Computed values

With HSE12s, we obtain for Hf2Zr3CrN6 (P-3m1, #164) a largest spin moment on one atom of 2.478 μB.

Calculations on MgZnSiGeP4 (I-4, #82) with PET-OMat-S (machine-learned potential) yield a shear modulus (Hill average) of 40.59 GPa, a Young's modulus (Hill average) of 102.4 GPa, an elastic constant C11 of 110.2 GPa, an elastic constant C12 of 51.39 GPa, an elastic constant C13 of 53.85 GPa and an elastic constant C33 of 104.4 GPa.

With vdW-DF2, we obtain for the neutral Ti(Zn) defect in Ti2ZnAl (P4/mmm, #123) (32-atom cell) a density of states within about 0.4 eV of the Fermi level of 1.000 states/eV per atom.

Calculations on Ca2AuGa (P4/mmm, #123) with PET-OMat-S (machine-learned potential) (remark: without LO-TO splitting) yield a highest zone-center phonon frequency of 196 cm⁻¹.

With vdW-DF-C09, we obtain for Ba7In3O2 (P2/m, #10) a density of states within about 0.4 eV of the Fermi level of 0.603 states/eV per atom.

With DFT-LDA, we obtain for the (001) AgAl6 surface (I4/mmm, #139) (13.7 Å film) a work function of 4.25 eV.

With TM, we obtain for Nb substituting for Ge in A15 V3Ge (Pm-3n) (1 in 8) a density of states within about 0.4 eV of the Fermi level of 1.124 states/eV per atom.

With r²SCAN, we obtain for Ga substituting for Al (site 1 of 2) in Co2NiCuAl4 (Amm2) (1 in 16) a lattice constant a of 4.082 Å, a lattice constant b of 5.624 Å, a lattice constant c of 8.213 Å, a mean distance from the doped site to its 14 nearest neighbours of 2.654 Å and a change in volume per atom of 0.096 %.

With SG4, we obtain for the (110) AgCu4Zn5 surface (P4/mmm, #123) (4.0 Å film) (remark: doubtful) a density of states within about 0.2 eV of the Fermi level of 0.339 states/eV per atom.

With HSE, we obtain for the P(O) defect (next to 1 Ir and 1 W) in IrWO5 (Pm, #6) (1 in 20) a density of states within about 0.4 eV of the Fermi level of 0.214 states/eV per atom.

With r²SCAN, we obtain for the neutral Mo(Nb) defect (site 2 of 2) in ZrNb2MoS8 (P3m1, #156) (36-atom cell) (remark: doubtful) a net spin moment of the cell of 3.025 μB.

With r2SCAN+rVV10, we obtain for the Fe(Ti) defect (6-fold site) in Ti4AlN3 MAX phase (12.5% Fe) a net spin moment of the cell of 4.008 μB and a largest spin moment on one atom of 3.522 μB.